Computed values

Formula & Space group & Theory & Result \\
\hline
Gd2GeO5 & Pnma & DFT-r2SCAN & magnetisation 0.38 T \\
La2PdP2 & P63/mmc & DFT-r2SCAN & interband ε2 (3 eV) 8.0; interband ε2 (5 eV) 7.2 \\